Computed values

r2SCAN molecular dynamics gives the recoil ejection of InF from the surface of bare amorphous InGaZnO4 plus 7.7 HF/nm² (kick along the outward surface normal applied to InF as a unit, 3 In-O and 2 In-F surface bonds, In 1.80 Å beneath the topmost atom, 1.16 nm² supercell, T = 0 K) (remark: not checked against measurements; may be off, as the trajectory didn't conserve energy well; a learned potential made the glass) an estimated asymptotic outward kinetic energy of InF2(OH) for an initial recoil energy of 8.361 eV of 0.17 eV.